| formula | case | theory | remark | result |
|---|---|---|---|---|
| Ge–H bond rupture by F⁻(aq) in the Ge model cluster Ge(GeH3)(OH)2–H | 3 extra explicit H2O, [etchant] = 1 M, associative pathway | ωB97M-V/C-PCM//B3LYP-D4 | this method missed its lab check | Gibbs energy of the product complex relative to the separated reactants (25 °C) -5.9 kJ/mol |
| AlN(0001) with 75% NH2 and 25% NH3 on the top-layer Al sites | surface N atom (bonded to 3 H and Al; donating an H bond to F, donating 3 H bonds to N; level with the adsorbate-free surface's top heavy atom) beside reacted XeF2 (split into Xe (with no bond to the surface), F (with no bond to the surface) and F (on Al)), adsorbate coverage of 1.00 per nm² | r2SCAN ΔSCF on r2SCAN+rVV10 geometries | its lab check passed, but had no case like this; the slab has an unscreened polarization field; other products may be lower | final-state (screening) part of the N 1s shift (relative to the substrate's own line) 1.16 eV |
| Ti(cyclo[CCHCHCHCHCH]) adsorbed on N/Ti-terminated TiN(100) | - | rev-vdW-DF2 | this method missed its lab check | formation energy (against Ti(s), CH4(g) and H2(g)) 6.97 eV |
| gaseous Si(SiH3)Cl2 | name: dichloro(silyl)silicon | ωB97M-V//ωB97X-D3(BJ) | - | adiabatic ionization energy 7.15 eV |
| bare Co(0001) | Cl atom (bonded to 3 Co of the surface) of reacted MoO2Cl2 (split into ClMoO2 (on Co) and Cl (on Co)), coverage 1.19 per nm² | PBEsol ΔSCF on r2SCAN+rVV10 geometries | not checked against measurements; other products may be lower | core-level Cl 2p3/2 binding-energy shift (relative to Cl bonded to Mo in gaseous MoO2Cl2, after adding the adsorbate-free surface's work function) -2.81 eV |
| bare CoSi2(111), ending in a Si-Co-Si trilayer | reaction HfCl4 → HfCl3* + Cl*, 1.10 nm² cell, gas at 10 Pa | transition-state theory on rev-vdW-DF2//r2SCAN+rVV10 | this method missed its lab check on sticking probabilities; a higher saddle may lie on the way; an unconfirmed saddle; with estimated vibrations | Arrhenius activation energy of the reaction from the adsorbed state (250 °C) 0.04 eV; log10 of the rate constant of the reaction from the adsorbed state in s⁻¹ (250 °C) 12.8; log10 of the reverse rate constant in s⁻¹ (250 °C) 11.0; log10 of the forward rate per site in s⁻¹, ignoring the reverse reaction (250 °C) 4.1 |
| HMe-amd adsorbed on Al/Ni-terminated NiAl(110) | HMe-amd: N,N'-dimethylacetamidine | rev-vdW-DF2 | this method missed its lab check on binding energies | harmonic free energy of adsorption at 10 Pa (200 °C) 0.23 eV; harmonic free energy of adsorption at 10 Pa (300 °C) 0.56 eV; harmonic free energy of adsorption at 10 Pa (400 °C) 0.88 eV |
| amorphous In-Ga-Zn oxide (In:Ga:Zn = 1:4:1) | O atom (bonded to 1 In and 2 Ga; 3.60 Å from the defect) at interstitial H (charge -1; as H on metal; nearest metals Zn at 1.6 Å, Ga at 1.8 Å, Ga at 2.7 Å, Ga at 3.4 Å and Ga at 3.4 Å) | r²SCAN | not checked against measurements; a learned potential made the glass; usually not the lowest form at this charge; without the cell's charged background, about 0.2 eV higher per unit of positive charge; with the core hole its sign may differ | initial-state O 1s binding-energy shift (relative to its element's mean in the defect-free film) -0.24 eV; initial-state O 1s binding-energy shift (relative to the same atom without the defect) -0.01 eV |